Formula  Space group  Theory  Largest persistent d-electron local moment in the paramagnet [μB]  Largest instantaneous d-electron local moment [μB]  Quasiparticle mass enhancement factor m*/m_b
Y2Pt3NiAl2  P3m1  PBEsol+DMFT  0.033  0.979  1.057
Hf2ZrRuN4  P-6m2  PBEsol+DMFT  0.412  1.624  1.218